| compound | symmetry | system | theory | result |
|---|---|---|---|---|
| orthorhombic Ti$_{3}$Sn | - | (001) facet, terminated by Ti$_{3}$Sn over Ti$_{3}$Sn | r2SCAN | electron work function 4.19 eV |
| cubic SrSnO$_{3}$ | - | (100) facet, terminated by SrO over SnO$_{2}$, from the bulk band edges | r2SCAN | E$_{vac}$ − E$_{CBM}$ 2.52 eV |
| AuCa$_2$N(021) slab | No. 63 | terminated by CaAu over N | r2SCAN | displacement of surface calcium atoms away from the middle of the slab -0.11 Å; displacement of surface gold atoms away from the middle of the slab 0.00 Å |
| CrWF$_{6}$ | R-3, rhombohedral | (10-14) facet, terminated by F over F and CrWF$_{2}$, from the bulk band edges | HSE06 | IP 5.96 eV |